Computed values

We ran GGA-PBEsol on a W_{V} center in Hf2 N3 V1 (P-3m1) (1/4 substitution) (remark: doubtful) and found that its energy of substitution is 1.93 eV.
We ran PBEsol+DMFT on a Ga_{Al} center (site 3 of 3) in Al5 Co6 Fe1 (C2/m) (1/15 substitution) and found that its maximum PM-phase persistent d-shell moment is 2.551 μ_B and its largest instantaneous d-shell magnetic moment is 2.762 μ_B.
We ran PET-OMat-S (machine-learned potential) on a Ti_{Zr} center in As1 Pd1 Zr1 (P31m) (1/9 substitution) and found that its energy of substitution is 0.70 eV.
We ran HSE12s on Co3 Fe1 Ga2 (P4/mmm) (remark: doubtful: the cells may be in different spin or electronic states, so their differences needn't come from the stated change) and found that its net spin moment is 1.37 μB per atom.
We ran HSE on Ag3 Au1 In4 O8 (R-3m) and found that its formation energy is -1.07 eV atom⁻¹.
When a (0001) film of Mo1 Pd3 Pt3 (thickness: approx. 9 Å, indexing: ordered cell) is calculated with r²SCAN, the calculated bandgap energy is 0.00 eV.
When Al1 As1 Ga3 N2 P1 (Pm) is calculated with r²SCAN, the average volume per atom is 15.7 A^3/atom.
We ran LDA on a (0001)-oriented surface of Mo2 V2 W1 (R-3m) (17.7 Å thin film) and found that its density of states within about 0.2 eV of the Fermi energy is 0.773 states/eV per atom.
When a (010) film of Ni2 Sn1 Y2 (roughly 11 Å in thickness, outermost Ni sites occupied by Pt) is calculated with r²SCAN, the density of states within about 0.2 eV of the Fermi energy is 0.600 states/eV per atom.
When a Sb_{Se} center (next to 5 Ba and 1 Ca) in ordered Ba0.75Ca0.25Se (Cmmm) (1/16 substitution) is calculated with GW (G₀W₀@r2SCAN), the calculated HOMO-LUMO gap is 1.036 eV.
We ran r²SCAN on Si substituting for Ge (next to 5 Ge, 2 Mo and 3 W) in WMo4Ge10 (Fmmm) (1 in 30) and found that its a-axis length is 4.690 Å, its cell parameter along the b axis is 8.174 Å, its unit cell dimension c is 23.45 Å, its mean distance between the dopant and its 10 nearest neighbours is 2.696 Å and its volume change per atom is -0.375 %.
We ran GGA-PBEsol on a (010)-oriented surface of Ag2 Mg1 S1 Se3 Si1 (Cm) (8.1 Å thin film) and found that its E_surf is 0.44 J/m^2.
We ran PET-OMAD-S (machine-learned potential) on a (11-20)-oriented surface of Au1 C2 Hf4 Zn1 (P-6m2) (6.5 Å thin film) and found that its E_surf is 2.08 J/m^2.
We ran rVV10 on a V_{Se}[0] center (site 5 of 5) in Se10 Sn4 Ti1 (P-3m1) (45-atom supercell, elemental reference states) and found that its defect formation enthalpy ΔHf is 0.86 eV.
When the (100) surface of Mg2SnSiP4 (I-4) (5.8 Å film) is calculated with GGA-PBEsol, the EA is 4.20 eV.
We ran HSE on Ba2 Ca1 Ge2 Mg1 (Pmc21) and found that its theoretical density is 4.320 g cm⁻³, its mean nearest-neighbor separation is 3.123 Å, its a-axis length is 4.917 Å, its cell parameter along the b axis is 9.057 Å, its unit cell dimension c is 8.360 Å and its average bond length from Ca to its 4 closest atoms is 3.079 Å.